Computed values

formula & space group & case & method & net magnetic moment of the simulation cell (spin only) [μB] & maximum site-projected spin moment [μB] \\
\hline
orthorhombic Al2MnWO8 & Cmmm & Cd_Al defect, 1 in 4 & r2SCAN & 5.001 & 2.571 \\